DFT results

Within HSE06 ΔSCF, an O atom (bonded to 3 Al at 1.81 to 1.88 Å; 0.6 Å into the amorphous Al2O3 from the interface) in a stack of a-Al₂O₃/a-InGaZnO₄ stack (remark: atoms' shifts narrowly missed their lab check; one small model of the interface; the band offset between the layers probably has the wrong sign) is found to have a core-level O 1s binding-energy shift (relative to the mean line inside the amorphous InGaZnO4) of 0.21 eV.
Within r²SCAN+rVV10, tricarbonyl(trimethylenemethane)ruthenium adsorbed on a full inhibitor layer of butanal (bound by butanal → C4H7O* + ½ H2; 5.6 per nm²) on clean TiN(100) (1.78 nm² periodic slab model) (remark: its electronic state is in doubt) is found to have a shortest distance from the molecule's O to an inhibitor's H of 2.54 Å, a height of the precursor's Ru above the undisturbed layer's top heavy atom of 1.3 Å and a net Bader charge of the adsorbed molecule of -0.02 e.
Within ωB97M-V//ωB97X-D3(BJ), SiCl₂I₂⁻(g) → SiClI₂(g) + Cl⁻(g) (remark: not checked against measurements) is found to have a dissociation energy at 0 K of 2.42 eV.
Al_Ga at the (110) APB in GaP (space group F4̄3m) (translated along the interface relative to the ideal geometry, total charge 0) was studied in r²SCAN (VASP) (remark: not checked against measurements), where its segregation energy (on the site nearest the fault plane, negative if bound) equals 0.329 eV and its segregation energy (on the lowest site near the fault, negative if bound) equals 0.003 eV.
Within r²SCAN, the vacancy-Si pair (V_N–Si_Al) in wurtzite AlN (most stable geometry for each charge state) (remark: not checked against measurements) is found to have a lowest principal value of the elastic dipole (positive if it expands the crystal) (charge +1, Fermi level at the valence band top) of -9.9 eV, a middle principal value of the elastic dipole (positive if it expands the crystal) (charge +1, Fermi level at the valence band top) of -3.9 eV and a highest principal value of the elastic dipole (positive if it expands the crystal) (charge +1, Fermi level at the valence band top) of 4.2 eV.
The T2 (I3) stacking fault on (0001) in CdS (space group P6₃mc) was studied in LDA on r²SCAN geometries (remark: not checked against measurements), where its fault energy equals 4.4 mJ/m².
Within r²SCAN+rVV10, a C atom (bonded to 3 H and C) of intact adsorbed BuSH on clean (111) surface of rhodium (1.01 nm⁻² coverage) (remark: at best metastable, as a reacted form is lower) is found to have a shortest bond length C-H of 1.09 Å, a longest bond length C-H of 1.10 Å, a bond length C-C of 1.52 Å and a height above the adsorbate-free surface's top heavy atom of 3.4 Å.
Within r²SCAN+rVV10//rev-vdW-DF2, ScCl₂* → ScCl* + Cl* on Al/Sc-terminated Al₃Sc(111) (remark: the same calculation in rev-vdW-DF2 missed its lab check) is found to have an activation barrier from the adsorbed reactant of 0.93 eV.